Calculated properties

The (01$\bar{1}$5) face of Cs$_{4}$Au$_{3}$ (space group R$\bar{3}$m, No. 166) was studied in r²SCAN+rVV10, where its surface formation energy equals 0.18 J/m².

NaBaZrSbO$_{6}$ (space group R$\bar{3}$, No. 148) was studied in DFT (r2SCAN), where its average volume per atom equals 13.4 A^3/atom.

TbCu₂In (space group Fm3̄m, cubic) was studied in DFT (r2SCAN), where its B$_{0}$ equals 96 GPa.

Ag$_{4}$(SO$_{4}$)Te (space group P2$_{1}$3, No. 198) was studied in r²SCANh, where its theoretical minimum direct band gap equals 1.91 eV, its theoretical band gap including spin-orbit coupling equals 1.77 eV, its D$_{calc}$ equals 6.50 g/cc and its signed distance to the hull of all other phases (positive above) equals -18 meV per atom.

Within r²SCAN+U+rVV10, RbFe(CO$_{3}$)(SeO$_{3}$) (space group R3, No. 146) is found to have a B$_{0}$ of 48 GPa.

Within r²SCAN+rVV10, NaLaSi2Te2O12 (space group P312) is found to have a B$_{0}$ of 105 GPa.

CsVO$_{2}$Cl$_{2}$ (space group Pnma, No. 62) was studied in r²SCAN+rVV10, where its D$_{calc}$ equals 3.31 g/cc, its signed distance to the hull of all other phases (positive above) equals 16 meV per atom and its atomization energy per atom equals 4.56 eV/atom.

Within r²SCAN+rVV10, Ca$_{4}$Sc$_{7}$HfZr$_{4}$AsS$_{23}$ (space group P1, No. 1) is found to have a B$_{0}$ of 49 GPa.

Within DFT (r2SCAN), LiCa$_{3}$YMg$_{3}$SeS$_{7}$ (space group Pm, No. 6) is found to have a formation enthalpy of -2.01 eV/atom.

Within DFT (r2SCAN), wurtz-stannite Li$_{2}$CdGeO$_{4}$ is found to have a B$_{0}$ of 83 GPa.

Within r²SCAN, against HSE06's band edges, a N-on-O substitution (NO) in BeAl$_{2}$O$_{4}$ (space group Pnma, No. 62) is found to have a donor ionization energy of 6.68 eV, an acceptor level above the VBM of 2.96 eV and an energy depth of the deepest N-related level of 2.96 eV.

Within DFT (r2SCAN), ScCo$_{4}$Bi (space group F$\bar{4}$3m, No. 216) is found to have an average volume per atom of 14.5 A^3/atom.

NaSr6O6(O2) (space group P21/m) was studied in DFT (r2SCAN), where its formation enthalpy equals -2.53 eV/atom.

YNi$_{4}$In (space group F$\bar{4}$3m, No. 216) was studied in DFT (r2SCAN), where its D$_{calc}$ equals 8.53 g/cc, its signed distance to the hull of all other phases (positive above) equals -19 meV per atom, its atomization energy per atom equals 4.55 eV/atom and its total density of states (TDOS) at E$_{F}$ equals 0.68 per eV per atom.

Within r²SCAN+rVV10, the (010) face of Cs$_{2}$Sc$_{4}$O$_{7}$ (space group P2$_{1}$/c, No. 14) is found to have an ionisation energy of 2.76 eV.

CsCa$_{3}$Nb$_{4}$O$_{13}$ (space group Pmc2$_{1}$, No. 26) was studied in DFT (r2SCAN), where its theoretical band gap equals 0.00 eV.